Computed values

Crystal; Symmetry; System; Functional; WF [eV]
YPd2Sn; Fm-3m; (110) surface, 9.5 Å film; r²SCAN; 3.40